According to G0W0@ωB97X-D3(BJ)//ωB97X-D3(BJ), gaseous ReO2(OMe) (name: methoxodioxorhenium) (remark: not checked against measurements) has a negative of the energy of occupied level 7 relative to vacuum, counted from the highest, degenerate levels grouped of 14.8 eV, a negative of the energy of occupied level 8 relative to vacuum, counted from the highest, degenerate levels grouped of 15.1 eV, a negative of the energy of occupied level 9 relative to vacuum, counted from the highest, degenerate levels grouped of 17.0 eV, a negative of the energy of occupied level 10 relative to vacuum, counted from the highest, degenerate levels grouped of 17.1 eV, a negative of the energy of occupied level 11 relative to vacuum, counted from the highest, degenerate levels grouped of 17.9 eV and a negative of the energy of occupied level 12 relative to vacuum, counted from the highest, degenerate levels grouped of 23.7 eV. According to transition-state theory on r²SCAN+rVV10, the reaction Hf-O + NH3 → Hf-NH2 + H-O of one molecule with one Hf-O bond in HfAl<sub>2</sub>O<sub>5</sub> in the amorphous state (at one 1.96 Å bond picked for a low product, with the attacked Hf bonded to 6 O, and the leaving O to 2 Hf at an angle of 139° to the bond) (remark: not checked against measurements; a learned potential made the glass; other bonds change too; the search is unsure in glasses with a metal; leaves out any barrier to the bond's final parting; no tunnelling or back reaction) has a log10 per-bond rate (s⁻¹, equilibrated with 1 bar of gas, 400 °C) of -9.8 and a log10 per-bond rate (s⁻¹, equilibrated with 1 bar of gas, 900 °C) of -3.7. At the HISS level, a substitutional chlorine impurity (Cl_O) in an amorphous oxide of In and Zn in the atomic ratio 1:1 (at an O site originally bonded to In at 2.10 Å, In at 2.14 Å, In at 2.17 Å, In at 2.18 Å) (remark: a learned potential made the glass; not checked against measurements; one site in one model) shows a Fermi level, counted upwards from the conduction band minimum, at which the ion takes two electrons and parts into a neutral O vacancy and a distant ion (charge +1) of 0.33 eV. According to DFT-PBEsol, Mo_6/m-ZrO<sub>2</sub>(-111) (clean surface) (lowest form found, unreacted with the surface) (remark: the same calculation in r2SCAN+rVV10 missed its lab check; rests on an intact structure that is metastable against reacting with the surface) has a per-atom dissociation energy of the supported cluster into isolated adatoms of 2.73 eV and a detachment energy of one atom to an isolated adatom of 3.57 eV. At the r²SCAN on r²SCAN+rVV10 geometries level, F-doped 2H-MoTe<sub>2</sub> (P63/mmc) with 1% of Te sites substituted (2.6×10²⁰ cm⁻³) (bulk layered crystal, periodic array of neutral dopants, at the undoped r2SCAN+rVV10 lattice, site symmetry m, no spin-orbit coupling) (remark: not checked against measurements; another form is close in energy, and other methods may prefer it) shows a doped-to-undoped conduction band velocity ratio at the filling level for one electron per dopant, corrected for supercell band folding of 0.95, a conduction-band unfolding weight at the nominal Fermi energy for one electron per impurity of 95 %, a F contribution to the conduction band at the energy reached by filling it with one electron per dopant of 0.1 % and a conduction-band character from the original atom on the dopant site before substitution, at the one-electron-per-dopant Fermi level of 0.2 %. At the LAK ΔSCF on r²SCAN geometries level, an In atom (neighbours O at 2.09, 2.13, 2.15, 2.28, 2.31 and 2.35 Å; nearest metal In at 3.16 Å; 2.55 Å from the defect) at interstitial H (charge +1; as a hydroxyl; nearest metals In at 2.6 Å, In at 2.6 Å, In at 2.6 Å, In at 2.7 Å and In at 2.8 Å) in amorphous In2O3 (remark: not checked against measurements; a learned potential made the glass; without the cell's charged background, about 0.2 eV higher per unit of positive charge) shows an In 3d core-level binding energy shift relative to the In average in the defect-free film of 0.65 eV. At the DFT-HSE06 level, interstitial H in amorphous Sn-Zn oxide (Sn:Zn = 1:1) (155-atom sample no. 6) (remark: a learned potential made the glass; not checked against measurements; the RPA puts such levels lower in energy) shows an E<sub>CBM</sub> − ε(+1/-1) for the lowest-energy site at each q (hydride only at q = -1) of -1.11 eV and a +1/-1 transition level depth below the conduction band edge, from the global-minimum site of each charge state of -0.99 eV. According to PBEsol on r²SCAN geometries, an interstitial Ta in OSG (SiCOH) (a quarter of bridging linkages CH<sub>2</sub>) (mean over cells' lowest sites) (remark: not checked against measurements; the glass is a bond-switching model) has an E(2+/3+) - E<sub>VBM</sub> of 0.34 eV, an E(+/2+) - E<sub>VBM</sub> of 0.38 eV and an E(0/+) - E<sub>VBM</sub> of 2.70 eV. According to harmonic transition-state theory on rev-vdW-DF2, the reaction Ru(acac)2(CO)2* + O* → Ru(CH3C(O)CHC(CH2)O)(acac)(CO)2* + OH* on Ru(10-11) (acac: acetylacetonate) (remark: this method missed its lab check on barriers) has a log₁₀(k<sub>1</sub>/s⁻¹), forward step, per site with θ = 1 for each adsorbed reactant, T = 200 °C of 0.9, a log₁₀(k<sub>1</sub>/s⁻¹), forward step, per site with θ = 1 for each adsorbed reactant, T = 300 °C of 3.0, a log₁₀(k<sub>1</sub>/s⁻¹), forward step, per site with θ = 1 for each adsorbed reactant, T = 400 °C of 4.5 and a log10(k<sub>rev</sub>/s⁻¹) at 300 °C, per site at unit coverages of -0.1. According to r²SCAN ΔSCF on r²SCAN+rVV10 geometries, a C atom (bonded to H and 2 C, and to Ir of the surface; C-C 1.44 to 1.48 Å, C-surface Ir 2.23 Å) of intact adsorbed RuCp2 on bare (111)-oriented iridium surface (coverage 0.98 per nm²) (remark: its lab check passed, but had no case like this; partly dissociated, with a bond stretched by over 18%; at best metastable, as a reacted form is lower) has a C 1s core-level binding energy (CLBE, Fermi-level reference, aligned to one measured peak) of 284.18 eV. According to DD-PBE0 on HSE06 geometries, substitutional N on the As site neighboring a H interstitial in zinc-blende gallium arsenide (space group F-43m) (charge 0, spin 1/2, about C3v symmetry, nucleus: As with 4 Ga at 2.45 to 2.48 Å, 8.4 Å from the atom with the most spin, mean of 6 alike) has a C<sub>Q</sub>(⁷⁵As) of 11.0 MHz and a Voronoi spin population of the atom of 0.001 electrons. At the PBE0-D3(BJ)/SMD//B3LYP-D4 with no outer waters level, the aqueous conversion of [TiF2(OH)2(H2O)2]⁻ (distorted octahedral, doublet) to [TiF2(OH)2(H2O)]⁻ (trigonal bipyramidal, doublet) (balanced by liquid water) (remark: not checked against measurements) shows a ΔG°(25 °C) of -6.4 kJ/mol.